Computed values

vacuum-separated Hf₀.₅Zr₀.₅O₂ (-101) slab containing 8 cation layers and constructed from the monoclinic structure (space group P21/c), Hf and Zr in alternate planes, with 1 × (O added as a peroxide) on each face per 35 Å² cell
functional: r2SCAN+rVV10
remark: not checked against measurements
surface stress along the cell's 5.21 Å edge (positive if tensile): 0.18 N/m
surface stress perpendicular to the cell's 5.21 Å edge (positive if tensile): 0.89 N/m
magnitude of the shear surface stress along the cell's 5.21 Å edge: 0.17 N/m

a free-standing (001) film of 5 cation layers cut from antipolar orthorhombic (Pbca) HfO2, indexed on a 10.0 × 5.2 × 5.0 Å cell, bare
functional: r2SCAN+rVV10
remark: not checked against measurements
surface stress along the cell's 5.21 Å edge (positive if tensile): -1.15 N/m
surface stress perpendicular to the cell's 5.21 Å edge (positive if tensile): 1.40 N/m
magnitude of the shear surface stress along the cell's 5.21 Å edge: 0.01 N/m